First-principles data

formula & space group & method & remark & E$_{f}$ [eV per atom] \\
\hline
LaRu2GeP & I4mm & PET-OMat-S (machine-learned potential) & - & -0.88 \\
rhombohedral Ti$_{2}$ZnN & R$\bar{3}$m, No. 166 & DFT-r2SCAN & - & -1.14 \\
rhombohedral ordered In$_{0.8}$Al$_{0.2}$P$_{0.2}$Sb$_{0.8}$ & R3m, No. 160 & MS-B86bl & doubtful: it includes the strain energy of another functional's geometry & -0.09 \\
orthorhombic V$_{5}$Os & Cmmm, No. 65 & RPA@r²SCAN & - & -0.27 \\
monoclinic Sr$_{2}$ScSbO$_{6}$ & C2/m, No. 12 & MS2 & doubtful: it includes the strain energy of another functional's geometry & -2.92 \\
BaSrHgP2 & Cmc21 & mBEEF & doubtful: it includes the strain energy of another functional's geometry & -0.99 \\
rhombohedral Al$_{5}$NP$_{3}$As & R3m, No. 160 & DFT-PBEsol & - & -0.51 \\
cubic antiperovskite Sr$_{3}$GeO & - & DFT-HSE06 & - & -1.45 \\
orthorhombic SrYGa$_{2}$ & Amm2, No. 38 & DFT-HSE06 & doubtful: it includes the strain energy of another functional's geometry & -0.51 \\
cubic Ga$_{3}$Ge & Fm$\bar{3}$m, No. 225 & DFT-r2SCAN & - & 0.26 \\
Cd4Co & I4/m & AM05 & doubtful: it includes the strain energy of another functional's geometry & 0.16 \\
cubic LiTaPtZn & F$\bar{4}$3m, No. 216 & RPA@r²SCAN & - & -0.46 \\
orthorhombic Ta$_{2}$VN$_{3}$ & Amm2, No. 38 & OFR2 & doubtful: it includes the strain energy of another functional's geometry & -1.36 \\
TaW & P4/nmm & DFT-HSE06 & doubtful: it includes the strain energy of another functional's geometry & -0.09 \\
rhombohedral ordered Cd$_{0.2}$Zn$_{0.8}$S$_{0.4}$Se$_{0.6}$ & R3m, No. 160 & r²SCAN-L & - & -0.81 \\
cubic CaZn$_{2}$In & Fm$\bar{3}$m, No. 225 & DFT-HSE06 & doubtful: it includes the strain energy of another functional's geometry & -0.22 \\
BaPdBiO6 & P312 & TM & - & -1.18 \\
orthorhombic Mo$_{2}$RhPt & Pmmm, No. 47 & GAM & - & -0.14 \\
orthorhombic ordered Hf$_{0.5}$Ti$_{1.5}$Zr$_{2}$N & Fmmm, No. 69 & r²SCAN+SOC & - & -0.77 \\
monoclinic BiAsSeTe$_{2}$ & P2/m, No. 10 & HSE06+D3(BJ) & - & -0.16 \\
orthorhombic ordered Mg$_{0.25}$Cd$_{0.75}$S$_{0.25}$Te$_{0.75}$ & Amm2, No. 38 & WC & doubtful: it includes the strain energy of another functional's geometry & -0.52 \\
monoclinic Ga$_{2}$InN$_{2}$Sb & Cm, No. 8 & DFT-PBEsol & - & 0.00 \\
trigonal Mg$_{2}$In$_{2}$S$_{2}$Se$_{3}$ & P$\bar{3}$m1, No. 164 & DFT (LDA) & - & -0.95 \\
cubic ordered NaBa$_{0.75}$Sr$_{0.25}$As & P$\bar{4}$3m, No. 215 & DFT-HSE06 & - & -0.96 \\
Cd4SSeTe2 & P-42m & TPSS & doubtful: it includes the strain energy of another functional's geometry & -0.48 \\
tetragonal Ti$_{2}$TaSi$_{2}$ & P4/mbm, No. 127 & DFT-PBEsol & - & -0.82 \\
cubic HfTiMoZn & F$\bar{4}$3m, No. 216 & DFT-PBEsol & - & -0.11 \\
tetragonal PbHg$_{3}$S$_{4}$ & I$\bar{4}$2m, No. 121 & DFT (LDA) & doubtful: it includes the strain energy of another functional's geometry & -0.23 \\
Zr3GeO8 & P-43m & DFT-PBEsol & - & -3.09 \\
rhombohedral NaH$_{3}$N$_{3}$C$_{3}$O$_{3}$Cl & R3m, No. 160 & MACE-MPA-0 (machine-learned potential) & - & -0.96 \\
monoclinic Fr$_{2}$Li$_{3}$Br$_{5}$ & C2/m, No. 12 & DFT-r2SCAN & - & -1.92 \\
BaRhNiGa2 & I-4m2 & TM & - & -0.44 \\